Simulation summary

crystal	symmetry	method	Re(ε) at 633 nm	imaginary dielectric function ε2(633 nm)
Ba2MgPtAu	P4/nmm, no. 129	r2SCAN	0.00	9.0
Ca2RhPdN	P4/mmm	r2SCAN	-8.5	13
SrCaAu3	Cmcm	r2SCAN	-5.6	11
Zr2AuZn	P4/mmm, no. 123	r2SCAN	-4.0	14
MgPt2Ge	Cmcm	r2SCAN	-3.1	18
ZrCu6Zn6	Immm, no. 71	r2SCAN	-13	15
MgTi2Pt2CuZn2	P-4m2, no. 115	r2SCAN	2.6	30
TaNb3Se2	C2/m, no. 12	r2SCAN	2.2	21